First-principles data

Compound  Symmetry  System  Functional  Result
HfSnPt$_{3}$Se$_{10}$  P3m1  at 1.5 GPa  rVV10  density of states within about 0.4 eV of the Fermi level 0.218 states/eV per atom
In3Ga2AsSb4  Imm2  -  PET-MAD-S 1.6 (machine-learned potential)  shear modulus (Hill average) 24.44 GPa; Young's modulus (Hill average) 62.46 GPa; Poisson's ratio (Hill average) 0.278; Vickers hardness (empirical estimate) 3.690 GPa; longitudinal speed of sound in a polycrystal 3.777 km/s; transverse speed of sound in a polycrystal 2.095 km/s
CaSn4  I4/mmm  -  DFT-HSE06  lowest optical phonon at the zone centre (negative if imaginary) 28.23 cm⁻¹
ZnPSe2S  P-1  -  evGW0@PBEsol  computed band gap 2.69 eV